Calculated properties

Pt (001) in contact with SiO2 (110) (rutile type); r2SCAN+rVV10 (remark: this method failed a lab check: a work of adhesion's change between two substrates); work of separation 1.18 J/m^2; work of adhesion (capped at twice the metal surface energy) 1.18 J/m^2; contact angle 122 °
interface between a-B0.5Ti0.5O1.07N0.46 and SiGe3; r²SCAN (remark: a learned potential made the glass; this method failed its lab check); density of the dielectric 2.758 g cm⁻³; ε_∞ of the gate dielectric 4.264
β-In0.25Ga1.75O3/β-Ga2O3 on β-Ga2O3(010); a dielectric-dependent hybrid + SOC (remark: this method failed a lab check: barrier for holes); valence band offset E_v(first layer) − E_v(second layer) -0.043 eV
CuAu (101) in contact with sinoite-structured Si2N2O (010); r2SCAN+rVV10; equilibrium interface separation d_eq 1.65 Å
R-3m Bi(01-12) on 4H SiC(11-20); r2SCAN+rVV10; shortest interatomic distance across the interface 2.30 Å; potential step due to the interface dipole -1.01 eV
P21/c MoO2(010) on F-43m InSb(100); r2SCAN+rVV10 (remark: this method failed a lab check: work of separation); work of separation 0.56 J/m^2
InAlAs (In content 56.25%)–AlGaSb (Al content 68.75%) heterointerface, coherently strained to (001)-oriented GaSb; HSE06 + SOC; conduction band offset E_c(second layer) − E_c(first layer) 0.876 eV; valence band offset E_v(first layer) − E_v(second layer) -0.427 eV; computed E_g(first layer) 0.887 eV; computed E_g(second layer) 1.335 eV
interface between NbRh3 and 6H-SiC (0001); r2SCAN with HSE06 band edges (remark: this method failed its lab check); Schottky barrier height for electrons 1.59 eV; Schottky barrier height for holes 1.32 eV
triclinic HfZrO4 (001) [baddeleyite (001)]/cubic BaTe (100); r2SCAN+rVV10; work of separation 0.94 J/m^2; shortest interatomic distance across the interface 2.70 Å; potential step due to the interface dipole 0.99 eV
amorphous AlErO3 on monolayer MoTe2; r²SCAN (remark: a learned potential made the glass; this method failed its lab check); density of the dielectric 6.207 g cm⁻³; ε_∞ of the gate dielectric 3.231
substitutional As on the P site at the In0.5Al0.5P/In0.5Ga0.5P(001) interface, 1.55×10¹⁴ cm⁻²; r²SCAN; E(solute at interface) − E(solute in bulk In0.5Ga0.5P) 0.00 eV; E(solute at interface) − E(solute in bulk In0.5Al0.5P) -0.05 eV; partition energy E_part (in In0.5Al0.5P − in In0.5Ga0.5P) 0.05 eV; shift in band alignment of In0.5Al0.5P with respect to In0.5Ga0.5P 0.00 eV
amorphous SiO2/largely crystalline HfO2 with an oxide layer of 75% Ti and 25% Tc; r²SCAN (remark: a learned potential made the glass); Vth change -0.349 V; change in thickness on adding the layer 3.340 Å; formation energy E_f per cation (crystalline oxide reference) 0.128 eV
interface between Nb4N5 and InGaP2 (001); r2SCAN with HSE06 band edges (remark: this method failed its lab check); Schottky barrier height for electrons 0.93 eV; Schottky barrier height for holes 0.80 eV
hexagonal perovskite Ba5Nb4O15 (0001)/orthorhombic Ag2SeO4 (001) heterostructure; r2SCAN+rVV10 with HSE06 band edges; valence band offset E_v(film) − E_v(substrate) -2.41 eV; conduction band offset E_c(film) − E_c(substrate) -0.34 eV
P42/mnm TiO2(110) on Ibam Ba2ZnSb2(110); r2SCAN+rVV10 with HSE06 band edges; valence band offset E_v(film) − E_v(substrate) -3.08 eV; conduction band offset E_c(film) − E_c(substrate) -0.32 eV
largely disordered SrTl deposited on a-HfO2; r²SCAN (remark: a learned potential made the glass; this method failed its lab check); effective work function of the metal on the dielectric 3.373 eV
Mg on Cd2SeTe(001); r2SCAN with HSE06 band edges (remark: this method failed a lab check: a barrier's change between two contacts on one III–V crystal; this method failed a lab check: a barrier's change between two nitrides or other such compounds on Si or Ge); Schottky barrier height for electrons -0.35 eV; Schottky barrier height for holes 1.45 eV
interface between RhGa and β-Ga2O3 (100); r2SCAN with HSE06 band edges (remark: this method failed its lab check); Schottky barrier height for electrons 0.86 eV; Schottky barrier height for holes 3.33 eV
VCoSi on AlN(10-10); r²SCAN; interfacial energy 3.09 J/m^2
S-doped PtSi(110)/Si(111) interface (S on Si site), 1.3×10¹⁴ cm⁻²; r²SCAN (remark: another sort of site lies lower; an idealized interface; this method failed its lab check); segregation energy from bulk Si -2.13 eV; E(solute at interface) − E(solute in bulk PtSi) -2.48 eV; site energy inside PtSi with respect to that inside Si 0.35 eV; electron Schottky barrier height shift, doped minus undoped -0.08 eV
epitaxial SrZrO3/Ge (001), with 0 added O atoms; r2SCAN+rVV10 (remark: an idealized interface; not checked against measurements); frozen-ion A/C of the interface 9.0 m²/F; clamped-ion EOT penalty 3.1 Å
cubic ScN (100)/tetragonal CuAlS2 (101) heterostructure; r2SCAN+rVV10 with HSE06 band edges; valence band offset E_v(film) − E_v(substrate) 0.85 eV; conduction band offset E_c(film) − E_c(substrate) -1.36 eV
amorphous SiO2/predominantly crystalline HfO2 with an oxide layer of 50% lanthanum and 50% niobium at 10.9×10¹⁴ cations/cm²; r2SCAN with HSE06's opening (remark: a learned potential made the glass; this method failed its lab check); computed slab energy gap (E_c − E_v) 4.367 eV
cubic LaSe (100)/hexagonal perovskite Ba5Nb4O15 (0001); r2SCAN+rVV10; shortest interatomic distance across the interface 2.25 Å; potential step due to the interface dipole 0.04 eV
interface between a-HfO2 and 4H-SiC; dielectric-dependent PBE0 (remark: a learned potential made the glass); computed E_g of the dielectric 6.236 eV
interface between CuGa2 and β-Ga2O3 (010); r²SCAN; interfacial energy 1.36 J/m^2
interface between Y3Au2 and Si (001); r2SCAN with HSE06 band edges (remark: this method failed its lab check); Schottky barrier height for electrons 0.15 eV; Schottky barrier height for holes 0.97 eV
cubic ScAl3 (100)/cubic CaTe (100); r2SCAN+rVV10; shortest interatomic distance across the interface 3.04 Å; potential step due to the interface dipole 0.67 eV
crystalline MgTi deposited on a-Al2O3; r²SCAN (remark: a learned potential made the glass; this method failed its lab check); effective work function of the metal on the dielectric 3.382 eV
fcc Pt (111)/orthorhombic CsS (010) interface; r2SCAN+rVV10 with HSE06 band edges (remark: this method failed a lab check: a barrier's change between two metals on one substrate); Schottky barrier height for electrons 2.10 eV; Schottky barrier height for holes 0.61 eV
zinc-blende ZnTe (110)/cubic AlAs (100) heterostructure; r2SCAN+rVV10 with HSE06 band edges; valence band offset E_v(film) − E_v(substrate) 0.12 eV; conduction band offset E_c(film) − E_c(substrate) 0.17 eV
trigonal SiTe2 (0001)/cubic PmPo (100); r2SCAN+rVV10; work of separation 1.33 J/m^2; shortest interatomic distance across the interface 3.00 Å; junction contact potential 1.75 eV